Computed values

HSE06 hybrid DFT run on ZrCuTlSe₃ (space group Cmcm), (110) slab, 11.0 Å slab finished: electron affinity = 3.89 eV
r2SCAN+D3(BJ)-ATM run on In₂S₃ (space group Cmc2₁), nanosheet, number of layers: 2 finished: electron affinity = 4.88 eV
PBEsol+U run on Cu₃Ag₂F₈ (space group C2/m), (110) slab, 15.3 Å slab (remark: doubtful: the cells may differ in a second way, such as a distortion that only some of them made, so their differences needn't come from the stated change) finished: electron affinity = 5.70 eV
r2SCAN meta-GGA run on AlCsH₂ (space group Cmcm), (100) slab, 14.8 Å slab finished: electron affinity = 1.79 eV
PBEsol+D3(BJ) run on Al₂CuAsSe₂ (space group I4̄m2), (100) slab, 7.9 Å slab finished: electron affinity = 4.21 eV
r2SCAN meta-GGA run on CsCoF3 (space group P63/mmc), (11-20) surface, 9.3 Å film finished: electron affinity = 3.55 eV
DFT (PBEsol) run on BiScCa₂O₆ (space group P2₁/c), (010) slab, 5.8 Å slab finished: electron affinity = 4.25 eV
vdW-DF-cx run on CdV₂Br₆, Ti substituting for vanadium in a sheet, substitution level 1/10 finished: electron affinity = 3.75 eV